First-principles data

1. Rb3Tl3SnO8 (R-3m): DFT (r2SCAN) number of electrons in occupied 5s states per Sn atom 0.7, VBM-referenced center of mass of the occupied Sn 5s partial DOS -5.63 eV, number of electrons in occupied 5p states per Sn atom 0.9, VBM-referenced center of mass of the occupied Sn 5p partial DOS -3.00 eV, number of electrons in occupied 2p states per O atom 5.0, VBM-referenced center of mass of the occupied O 2p partial DOS -1.69 eV